* HgMn4SeTe4 (I-4), lattice parameters set to Cd4HgSeTe4 values: PBEsol N(E) within ~0.2 eV of EF 0.138 states/eV per atom, electron spin polarization in an energy window around EF -48.17 %, maximum local spin moment 4.442 μ_B
* Na2AcYTe3S (Pm): PBEsol ΔEf -1.42 eV atom⁻¹